Simulation summary

crystal	symmetry	theory	remark	formation enthalpy [eV atom⁻¹]
K4HCl3	Pm-3m	r2SCAN meta-GGA	doubtful: it includes the strain energy of another functional's geometry	-1.73
HfCo2Si2	I4/mmm	DFT (PBEsol)	-	-0.84